Calculated properties

We ran HSE06 on ZnO (space group F-43m) (-2.4% uniaxial strain parallel to [001]) and found that its calculated band gap is 2.33 eV. In the lab, unstrained ZnO (zinc blende, F-43m) shows a band gap of 3.27 eV.
We ran PBEsol on Cd$_3$ZnS$_4$ (space group P-43m) and found that its calculated band gap is 1.21 eV.
When Co$_6$GdLaB$_4$ (space group P6/mmm) is calculated with HSE06, the calculated band gap is 0.00 eV.
When Fe4As3PTe4 (space group P1) is calculated with LDA, the calculated band gap is 0.58 eV.